Computed values

| Formula | Case | Method | Remark | Transition-state destabilisation relative to the clean surface, both energies referenced to the gas (positive = less stable) [eV] |
|---|---|---|---|---|
| reaction Ru(dmbd)(CO)3* + O* → Ru(CO)3* + CH3C(CH2)C(CH2)(CH3)O* on Ru(0001) precovered with 7.5 O per nm² | 1.59 nm² cell, dmbd: 2,3-dimethylbutadiene | r2SCAN+rVV10//rev-vdW-DF2 | the same calculation in rev-vdW-DF2 missed its lab check on clean surfaces' barriers; the barrier may be too high, as the path starts above the reactants' lowest state; only an estimate, as no saddle converged; the clean surface's cell may differ in width; the clean surface's value is doubtful | 2.53 |
| the reaction SiH4* → SiH3* + H* on Mo(110) precovered with 4.5 N(CH3)2 per nm² | 1.12 nm² cell | rev-vdW-DF2 | this method missed its lab check on clean surfaces' barriers; the layer rearranges into a higher form than its reference, and a lower one may exist; the clean surface's value is doubtful | 1.59 |
| reaction Rh(cod)(Cp)* → Rh(Cp)* + cod* on Rh(111) precovered with 3.8 NH per nm² | 1.57 nm² cell, cod: 1,5-cyclooctadiene | optB88-vdW//rev-vdW-DF2 | the same calculation in rev-vdW-DF2 missed its lab check on clean surfaces' barriers; DFT didn't follow the whole path; it binds differently on the clean surface; the clean surface's value is doubtful | 0.69 |
| reaction Ir(acac)3* → Ir(CH3C(O)CC(CH3)O)(acac)2* + H* on Ir(111) precovered with 15.5 Si per nm² | 1.61 nm² cell, acac: acetylacetonate | RPBE//rev-vdW-DF2 | it binds differently on the clean surface; the clean surface's cell may differ in width | 0.89 |